Computed values

r2SCAN+rVV10 gives Ca4MgSn3 (I4/mcm) a B0 of 41 GPa.
r2SCAN gives TlAlF4 (C2/c) a largest principal value of the r2SCAN BTE lattice thermal conductivity tensor at 300 K of 3.49 W/m-K.
r2SCAN+rVV10 predicts that PdSe (P42/m) has an E_f of -0.38 eV/atom.
r2SCAN predicts that Co3Al2Si (P4/mmm) has a cell volume per atom of 11.0 Å^3/atom.
r2SCAN+rVV10 predicts that 2H-LiNbSe2 (P63/mmc) has a κph,a (300 K, r2SCAN BTE) of 13.51 W/m-K, a BTE-calculated b-direction phonon thermal conductivity κph at 300 K in r2SCAN of 13.51 W/m-K, a κL along c at 300 K (r2SCAN-BTE) of 2.86 W/m-K, a κ-weighted median phonon MFP (r2SCAN, BTE, 300 K) of 29.0 nm, a Tr(κL)/3 of the isotopically pure material at 300 K (BTE, r2SCAN functional) of 10.57 W/m-K and a four-phonon contribution to the total scattering rate of heat-carrying phonons at 300 K (BTE, r2SCAN) of 7.5 %.
first-order quasi-harmonic phonons in HSE06 (with r2SCAN's k-mesh correction) gives Mg2Si2As3P (C2) a highest directional linear thermal expansivity at T = 300 K calculated with HSE06 of 9.1 ppm/°C.
r2SCAN+rVV10 gives ZnAl2GeN4 (Pmn21) a cell volume per atom of 10.8 Å^3/atom.
strained cells' stresses (r2SCAN+rVV10) predicts that Ag2GaBS4 (I-4) has a longitudinal (P-wave) modulus fed into AMSET of 107 GPa.